PBE gives TiNb$_{2}$N$_{3}$ (I4/mmm) (-2% [110] uniaxial strain) a mean ε$_{trans}$ of 0.330 %.
PBE predicts that CoNiCu$_{2}$ (Pmm2) (+1% [100] uniaxial strain) (remark: doubtful) has a mean ε$_{trans}$ of -0.308 %.
r2SCAN gives WIrO$_{6}$ (P4/mmm) (-1.2% [001] uniaxial strain) a mean ε$_{trans}$ of 0.106 %.
PBEsol gives KMgScN2 (P-4m2) (+0.8% uniaxial strain along [001]) a mean ε$_{trans}$ of -0.039 %.